First-principles data

formula & space group & system & theory & result & experimental value \\
\hline
PbCd4Se5 & I-4 & - & TPSSh & computed smallest direct gap 2.398 eV & - \\
monoclinic C$_{10}$H$_{8}$BrN$_{3}$O$_{2}$ & P2$_{1}$/m & -1% (001) biaxial strain & evGW@r2SCAN & computed smallest direct gap 5.629 eV & - \\
cubic Cs$_{2}$InBiBr$_{6}$ & Fm$\bar{3}$m & ε$_{biax}$ = +2% in the (001) plane, all other strains zero & evGW0@PBEsol & computed smallest direct gap 1.994 eV & - \\
tetragonal CuN$_{3}$ & I4$_{1}$/amd & pressurized to 2 GPa & r2SCAN-L & computed smallest direct gap 0.920 eV & CuN3 (I41/a) at ambient pressure: band gap 4.17 eV \\
Cs2Na3Br5 & C2/m & on the lattice of Rb2Na3Br5 & RS-DDH & computed smallest direct gap 6.899 eV & - \\
orthorhombic C$_{6}$H$_{11}$NO$_{2}$ & Pna2$_{1}$ & pressurized to 8 GPa & rVV10 & computed smallest direct gap 4.355 eV & - \\
rhombohedral Sc$_{5}$CuSe$_{6}$S$_{2}$ & R3m & +0.5% (0001) biaxial strain & PBEsol & computed smallest direct gap 0.818 eV & - \\
trigonal Ba$_{2}$SnTe$_{3}$ & P$\bar{3}$m1 & - & HSE06 & computed smallest direct gap 1.961 eV; shear modulus (Hill average) 19.03 GPa; Young's modulus (Hill average) 47.66 GPa; elastic constant C11 55.30 GPa; elastic constant C12 15.10 GPa; elastic constant C13 24.69 GPa & - \\
monoclinic RuAsSe & P2$_{1}$ & +1% (001) biaxial strain & B3LYP & computed smallest direct gap 2.354 eV & - \\
trigonal Ga$_{2}$SiGeO$_{6}$ & P31m & pressurized to 3 GPa & PBEsol & computed smallest direct gap 3.267 eV & - \\
rhombohedral CdGa$_{4}$Sb$_{4}$S & R3m & +0.8% [11$\bar{2}$0] uniaxial strain & HSE06 & computed smallest direct gap 0.718 eV; energy relative to the unstrained cell 0.421 meV/atom; uniaxial stress, positive in tension 0.685 GPa & - \\
hexagonal MgCdZnSe$_{3}$ & P6$_{3}$mc & - & GW (G0W0 from HSE06) & computed smallest direct gap 2.613 eV; median energy of the optical transitions 7.110 eV & - \\
orthorhombic BaLa$_{2}$O$_{4}$ & Cmcm & - & DD-r2SCANH & computed smallest direct gap 4.941 eV & - \\
monoclinic Mg$_{6}$Te$_{5}$Se & C2/m & under +2.4% shear between [001] and [010] & HSE06 & computed smallest direct gap 1.181 eV; hole mass (harmonic mean over directions) 0.329 m_e; energy relative to the unstrained cell 1.573 meV/atom; shear stress 0.836 GPa & - \\
monoclinic AsSeI & C2/m & - & AK13 & computed smallest direct gap 1.484 eV & - \\
monoclinic HfSn$_{2}$PtS$_{8}$ & P2/m & in the unit cell of HfSn$_{2}$PtSe$_{8}$ & HSE06+D3(BJ) & computed smallest direct gap 1.566 eV & - \\